Task: estimate the RPBE result for a pseudomorphic V film on Ir(110) (remark: the same calculation in r2SCAN+rVV10 missed its lab check on wetting).
Answer: wetting energy per atom for monolayer 1 (relative to unstrained bulk metal, negative if wetting is favorable) -1.05 eV, layer-resolved formation energy per atom, ML 2, relative to unstrained bulk metal 0.36 eV, layer-resolved formation energy per atom, ML 3, relative to unstrained bulk metal -0.19 eV, areal energy cost of depositing the first monolayer from the bulk metal (negative if favorable) -1.57 J/m2, Eb per atom at 1 ML vs. free atoms (positive = bound) 5.88 eV and overlayer-to-subsurface energy difference per atom, E_sub − E_surf, for the first ML capped by one substrate layer -0.24 eV